r2SCAN meta-GGA predicts that an O atom (neighbours Ga at 1.93 Å (which has 5 O), In at 2.09 Å (5 O), In at 2.11 Å (6 O), In at 2.16 Å (6 O); 3.86 Å from the defect) at interstitial H (charge -1; as H on metal; nearest metals In at 1.9 Å, Zn at 1.9 Å, In at 2.3 Å, Ga at 3.1 Å and In at 3.3 Å) in reduced-density amorphous InGaZnO4 (ρ = 4.75 g cm⁻³) (remark: not checked against measurements; a learned potential made the glass; usually not the lowest form at this charge; includes a lasting rearrangement of the glass; without the cell's charged background, about 0.2 eV higher per unit of positive charge; with the core hole its sign may differ) has an initial-state O 1s core-level binding energy shift relative to the O average in the defect-free film of -0.70 eV and a change in the atom's initial-state O 1s binding energy on introducing the defect of -0.40 eV.
r2SCAN meta-GGA gives TaN (space group P-6m2) (WC-type structure, in compression along [2-1-10], other stresses relaxed) (remark: past the first instability in r2SCAN) a compressive Cauchy stress at a compressive strain of 22% of 283.4 GPa, a compressive Cauchy stress at a compressive strain of 22.8% of 296.6 GPa, a compressive Cauchy stress at a compressive strain of 23.4% of 294.7 GPa, a compressive Cauchy stress at a compressive strain of 24% of 279.1 GPa and a compressive Cauchy stress at a compressive strain of 26% of 273.2 GPa.
r2SCAN meta-GGA gives Si migration by the vacancy mechanism in monoclinic ZrO2 (space group P21/c) (path: the lowest for long-range travel within one plane, on Zr's site, paired with a vacancy of Zr, charge -4) (remark: a rival form or path lies close; not checked against measurements) a diffusion barrier at -1.5% volume change under isotropic (hydrostatic) strain of 4.285 eV, a diffusion barrier at +1.5% volume change under isotropic (hydrostatic) strain of 4.790 eV, a migration energy at +2% biaxial strain in the (001) plane of 4.694 eV, a hopping barrier at ε = -1% under uniaxial stress σ ∥ [100] of 4.532 eV and a hopping barrier at ε = +1% under uniaxial stress σ ∥ [100] of 4.576 eV.
PBE0-D3(BJ)//ωB97X-D3(BJ) gives gas-phase OH⁺ formation via e⁻ + GeCl3(OH) → GeCl3 + OH⁺ + 2e⁻ (remark: not checked against measurements) a 0 K thermochemical limit for the reaction of 16.93 eV.
rev-vdW-DF2 on r²SCAN+rVV10 geometries gives the reaction Si-OH + NH3 → Si-NH2 + H2O of one molecule with one Si-OH bond in a-SiO2 with OH:Si = 1:6 (Si36O75H6 cell) (at a 1.61 Å scissile bond chosen as representative, where the attacked silicon has 4 O ligands and the leaving oxygen binds 1 H and 1 Si at 119° to the bond) (remark: barely checked against measurements; the glass is a bond-switching model; probably about 0.2 eV too low, to judge by coupled cluster on molecules) a barrier height ΔE‡ relative to the infinitely separated molecule and glass of 1.18 eV and a barrier height from the molecule's lowest-energy configuration adjacent to the bond of 1.66 eV.
HSE06 hybrid DFT predicts that V_Ga-Ge_Ga in GaN (gallium nitride) (q = 0, S = 1, approximate C1 symmetry) has a total spin population on the Ga atoms of -0.03 electrons, a total spin population on the Ge atoms of 0.00 electrons and a total spin population on the N atoms of 2.03 electrons.
r²SCAN + Boltzmann transport with a constant mean free path gives YRh2Si2 (yttrium rhodium silicide) (space group No. 139) (cell and coordinates from the r²SCAN meta-GGA) (remark: this method missed its lab check) an apparent carrier concentration from the magnitude of the mean Hall coefficient at 295 K of 1.64 ×10²² cm⁻³ and a μH/λ at 295 K (mean free path λ in nm) of 2.44 cm2/V·s.
a collision-limit estimate on CCSD(T)//PBE0-D3(BJ) gives the gas-phase reaction BiCl2(SH) → BiCl2 + SH (remark: not checked against measurements) a common logarithm of an upper bound on the high-pressure-limit rate constant in s⁻¹ at 200 °C of -7.0, a common logarithm of an upper bound on the high-pressure-limit rate constant in s⁻¹ at 300 °C of -2.7 and a common logarithm of an upper bound on the high-pressure-limit rate constant in s⁻¹ at 400 °C of 0.2.